TiPt3 (I4/mmm) by r2SCAN meta-GGA → density 17.39 g/cm3, ⟨d$_{NN}$⟩ 2.757 Å, lattice constant a 3.899 Å, lattice constant c 7.953 Å, average of the 12 shortest interatomic distances from the Ti site 2.775 Å
ordered AgAlTe$_{0.5}$Se$_{1.5}$ (C2) by r2SCAN meta-GGA → density 5.050 g/cm3, ⟨d$_{NN}$⟩ 2.494 Å, lattice constant a 12.64 Å, lattice parameter b 6.042 Å, lattice constant c 6.164 Å, angle between the a and c axes of the conventional cell 117.7 deg
Ta$_{5}$V (P4/mmm) by r2SCAN meta-GGA → density 15.29 g/cm3, ⟨d$_{NN}$⟩ 2.803 Å, lattice constant a 3.254 Å, lattice constant c 9.800 Å, average of the 8 shortest interatomic distances from the V site 2.757 Å
ordered Rb$_{1.5}$K$_{1.5}$TeF (Fmmm) by r2SCAN meta-GGA → density 3.519 g/cm3, ⟨d$_{NN}$⟩ 2.904 Å, lattice constant a 10.69 Å, lattice parameter b 10.80 Å, lattice constant c 10.91 Å, Rb–neighbour distance averaged over the 2 closest atoms 2.744 Å